Within PET-OMat-S (machine-learned potential), a neutral chlorine vacancy (V_{Cl}) (site 1 of 2) in Na₅Cl₄Br in R3̄m (30-atom cell, from the pure elements) is found to have a formation energy of 4.4 eV.
The (001) facet of MgPb in C2/m (21.4 Å film) was studied in r²SCAN+rVV10, where its work function equals 4.0 eV.